ωB97X-D3(BJ) gives gaseous Rh(iPr-amd)(C2H4) (name: (N,N'-diisopropylacetamidinato)(ethylene)rhodium) a Hirshfeld charge of the rhodium atom of 0.27 e, a stockholder (Hirshfeld) charge of the N,N'-diisopropylacetamidinato ligand of -0.10 e and a total Hirshfeld charge of the C2H4 fragment of -0.17 e.